## Al<sub>5</sub>As<sub>2</sub>Bi<sub>3</sub> (No. 160)
GGA-PBEsol results
ΔE<sub>f</sub>: -0.05 eV/atom

## KNaAu<sub>2</sub>Te<sub>2</sub> (No. 38), with the lattice vectors of KNaAu<sub>2</sub>Se<sub>2</sub>
GGA-PBEsol results
theoretical E<sub>g</sub>^dir: 1.683 eV

## Ti3RuAl2N2 (P3m1)
DFT-LDA results
theoretical VBM–CBM gap: 0.00 eV

## BaZnInSn (R3m)
GGA-PBEsol results
elastic constant C<sub>13</sub>: 27.47 GPa
elastic constant C<sub>33</sub>: 46.18 GPa
elastic constant C<sub>44</sub>: 27.31 GPa
intraband plasma frequency ω<sub>p</sub> (isotropic average): 3.643 eV
ħω_p,ab: 3.859 eV
intraband plasma frequency ω<sub>p</sub> (E ∥ c): 3.168 eV

## LiO<sub>8</sub> (No. 8), sheared by +4.5% between the [010] and [100] axes
r2SCAN meta-GGA results
remark: doubtful: the cells may differ in a second way, such as a distortion that only some of them made, so their differences needn't come from the stated change
near-Fermi-level density of states (DOS, window half-width ≈ 0.2 eV): 0.290 states/eV per atom
E<sub>strain</sub>: 1.706 meV per atom
shearing stress (τ): 1.291 GPa

## NaZn<sub>2</sub>GaO<sub>4</sub> (No. 121)
HSE12 results
theoretical VBM–CBM gap: 3.85 eV

## HgPbSe2 (Cm), at 4 GPa
PET-OMat-S+D3(BJ) (machine-learned potential) results
remark: without LO-TO splitting
highest-frequency Γ mode without LO–TO splitting: 228 cm-1

## CdSiBr<sub>6</sub> (No. 148)
SG4 results
G<sub>Hill</sub>: 13.41 GPa
Young's modulus (Voigt–Reuss–Hill average): 33.98 GPa
elastic constant C<sub>11</sub>: 36.48 GPa
elastic constant C<sub>12</sub>: 10.87 GPa
elastic constant C<sub>13</sub>: 18.55 GPa

## Cs2P2SO5 (Imm2)
PBEsol+D3(BJ) results
ΔE<sub>f</sub>: -2.01 eV/atom

## TiNiSi2 (P4/nmm)
HSE06 hybrid DFT results
remark: without LO-TO splitting
highest-frequency Γ mode without LO–TO splitting: 385 cm-1

## PbB<sub>2</sub>HfO<sub>6</sub> (No. 148)
DFT-LDA results
volume per atom: 11.7 Å^3/atom

## Ag<sub>4</sub>SiGeTe<sub>6</sub> (No. 8)
r2SCAN meta-GGA results
mass density: 5.798 g/cc
mean distance to the closest neighbouring atom: 2.624 Å
a-axis length: 7.774 Å
lattice constant b: 13.16 Å
c lattice constant: 7.772 Å
∠(a, c) of the conventional cell: 110.8 degrees

## SrInP (No. 156)
GGA-PBEsol results
volume per atom: 27.5 Å^3/atom

## Fe7Ni (Im-3m)
GGA-PBEsol results
remark: without LO-TO splitting
highest-frequency Γ mode without LO–TO splitting: 327 cm-1

## Ba<sub>4</sub>Au<sub>2</sub>AsP (No. 10)
HISS results
remark: doubtful
effective mass of electrons: 0.33 m0

## Cd5HgSe4Te2 (P3m1), +4.5% uniaxial strain along [11-20], other dimensions held
M06-2X results
theoretical E<sub>g</sub>^dir: 2.812 eV

## Hf<sub>2</sub>Pd<sub>3</sub>Ag (No. 99)
GGA-PBEsol results
resistivity ρ at 300 K: 9.4 μΩ-cm

## GaGeP (No. 156)
HSE06 hybrid DFT results
transverse sound velocity v<sub>t</sub> of the polycrystalline aggregate: 3.533 km/s
elastic-constant Debye temperature T<sub>D</sub>: 419.8 K

## TaMoN<sub>2</sub> (No. 31)
WC results
theoretical VBM–CBM gap: 0.00 eV

## Cd<sub>3</sub>SeTe<sub>2</sub> (No. 44)
HSE06 hybrid DFT results
theoretical VBM–CBM gap: 1.37 eV

## BaCa2FeO5 (Immm)
GGA-PBEsol results
remark: doubtful: the k-mesh, or the interpolation on it, may be too coarse
highest spin moment of any atom: 2.232 μ_B

## La<sub>4</sub>S<sub>2</sub>TeSeH<sub>4</sub> (No. 12)
PET-OMat-S (machine-learned potential) results
G<sub>Hill</sub>: 42.52 GPa
Young's modulus (Voigt–Reuss–Hill average): 105.8 GPa
ω<sub>max</sub>(Γ) of the simulation cell: 1064 cm-1
mixing energy relative to La<sub>2</sub>STeH<sub>2</sub> and La<sub>2</sub>SSeH<sub>2</sub> in the P-3m1 structure: 10.22 meV per atom
Poisson's ratio (Hill): 0.244
polycrystalline longitudinal elastic wave velocity v<sub>l</sub>: 4.634 km/s

## La3In2 (Immm)
r2SCAN+SOC results
near-Fermi-level density of states (DOS, window half-width ≈ 0.2 eV): 0.781 states/eV per atom

## NaAg<sub>2</sub>ScCl<sub>6</sub> (No. 148), ε = +2% along [1-100], all other strain components zero
r2SCAN meta-GGA results
E<sub>strain</sub>: 1.302 meV per atom
σ<sub>uniaxial</sub> (tensile > 0): 0.859 GPa